First-principles data

RhBaAsO6 (P312), 300 K by r2SCAN => median speed (heat carriers along the best direction) 2.1 km/s, median lifetime (heat carriers along the best direction) 8.9 ps
CaAl2Se4 (Cccm), at 600 K by r2SCAN+rVV10 => median speed (heat carriers along the worst direction) 1.6 km/s, median lifetime (heat carriers along the worst direction) 2.9 ps
β-cadmium oxalate, 300 K by r2SCAN => median speed (heat carriers along the best direction) 3.1 km/s, median lifetime (heat carriers along the best direction) 5.4 ps
PdO2 (P63mc), at 600 K by r2SCAN+rVV10 => median speed (heat carriers along the best direction) 3.7 km/s, median lifetime (heat carriers along the best direction) 14 ps